According to r2SCAN (VASP, relaxed), P for Si in the film (site 16, with 3 Ti, 1 Ge and 4 Si as neighbours) at a contact of amorphous Ti0.50(Si,Ge)0.50 on Si0.5Ge0.5, wide sample 10 has a dopant segregation energy referenced to the bulk of -1.28 eV, a ΔΦBn of -0.083 eV and a volume increase due to the dopant of -1.48 Å3.

At the r2SCAN (VASP, relaxed, spin orbit: False) level, In substituting for Si in plane 4 (site 1, 4 Si neighbors) at the a-Mo0.33Si0.67/Si interface, sample 4 shows a dopant segregation energy referenced to the bulk of -0.244 eV, a ΔΦBn of 0.367 eV and a volume increase due to the dopant of 4.26 Å3.

At the r2SCAN (VASP, relaxed) level, selenium incorporated in the film on the silicon site surrounded by 7 titanium and 2 silicon atoms (site 8) in sample 11 of silicon contacted with amorphous Ti0.50Si0.50 shows a dopant segregation energy referenced to the bulk of -0.967 eV, a ΔΦBn of 0.00723 eV and a volume increase due to the dopant of 2.91 Å3.

At the r2SCAN (VASP, relaxed, spin orbit: False) level, B substituting for Si in plane 2 (site 1, 4 Si neighbors) at the a-Hf0.50Si0.50/Si interface, sample 1 shows a dopant segregation energy referenced to the bulk of -0.667 eV, a ΔΦBn of 0.355 eV and a volume increase due to the dopant of -10.9 Å3.

According to r2SCAN (VASP, relaxed, spin orbit: False), tin incorporated in the film on the silicon site surrounded by 7 titanium and 2 silicon atoms (site 7) in sample 1 of silicon contacted with amorphous Ti0.62Si0.38 has a dopant segregation energy referenced to the bulk of 0.61 eV, a ΔΦBn of -0.0504 eV and a volume increase due to the dopant of 8.20 Å3.

At the PET-MAD (a learned potential, unrelaxed) level, In for Si in plane 1 (site 1, with 1 Ti and 4 Si as neighbours) at a contact of amorphous Ti0.50Si0.50 on Si, wide sample 2 shows a dopant segregation energy referenced to the bulk of -0.323 eV.

According to PET-MAD (a learned potential, unrelaxed), substitutional Al on Ge site 5 (2 Ti, 2 Ge and 2 Si neighbors) in the amorphous Ti0.50(Si,Ge)0.50 contact film on Si0.5Ge0.5 (sample 11) has a dopant segregation energy referenced to the bulk of -0.269 eV.

According to r2SCAN (VASP, relaxed, force limit: 0.01), the Al dopant occupying Si site 3 in plane 2 of an amorphous Ti0.62Si0.38 contact to Si (1 Ti and 4 Si nearest neighbors, sample 1) has a dopant segregation energy referenced to the bulk of -1.07 eV, a ΔΦBn of 0.240 eV and a volume increase due to the dopant of 3.50 Å3.

According to PET-MAD (a learned potential, unrelaxed), S at void site 2 (neighbors: 2 Ti, 4 Ge, 1 Si) in the film of an a-Ti0.50(Si,Ge)0.50/Si0.5Ge0.5 contact (wide sample 4) has a dopant segregation energy referenced to the bulk of 2.23 eV.

At the HSE06 (our DFT code, unrelaxed) level, boron incorporated in the film on the silicon site surrounded by 4 titanium and 2 silicon atoms (site 2) in sample 14 of silicon contacted with amorphous Ti0.50Si0.50 shows a dopant segregation energy referenced to the bulk of -1.45 eV and a ΔΦBn of 0.0398 eV.

At the HSE06 (our DFT code, unrelaxed) level, B_Si at the a-Ti0.33(Si,Ge)0.67/Si0.5Ge0.5 contact (sample 4, plane 5, site 1, neighbours: 1 Ge, 3 Si) shows a dopant segregation energy referenced to the bulk of -0.45 eV and a ΔΦBn of 1.17 eV.

According to r2SCAN (VASP, relaxed), P for Si in plane 1 (site 5, with 1 Ti and 4 Si as neighbours) at a contact of amorphous Ti0.50Si0.50 on Si, wide sample 6 has a dopant segregation energy referenced to the bulk of -0.443 eV, a ΔΦBn of -0.0514 eV and a volume increase due to the dopant of -4.04 Å3.

According to r2SCAN (VASP, relaxed, spin orbit: False), Sb substituting for Si in plane 5 (site 1, 4 Si neighbors) at the a-Mo0.33Si0.67/Si interface, sample 3 has a dopant segregation energy referenced to the bulk of -0.458 eV, a ΔΦBn of -1.22 eV and a volume increase due to the dopant of 8.70 Å3.

At the PET-MAD (a learned potential, unrelaxed) level, substitutional As on Si site 4 (2 Ti, 1 Ge and 2 Si neighbors) in the amorphous Ti0.50(Si,Ge)0.50 contact layer on Si0.5Ge0.5 (sample 11) shows a dopant segregation energy referenced to the bulk of -0.799 eV.

At the PET-MAD (a learned potential, unrelaxed) level, the Sb-doped a-Ti0.50(Si,Ge)0.50/Si0.5Ge0.5 junction (dopant in place of Ge at film site 3, adjacent to 5 Ti and 2 Ge, sample 3) shows a dopant segregation energy referenced to the bulk of -0.882 eV.

At the r2SCAN (VASP, relaxed, force limit: 0.01) level, Sb substituting for Si in plane 3 (site 2, 4 Si neighbors) at the a-Ti0.62Si0.38/Si interface, sample 2 shows a dopant segregation energy referenced to the bulk of -0.542 eV, a ΔΦBn of -0.293 eV and a volume increase due to the dopant of 3.24 Å3.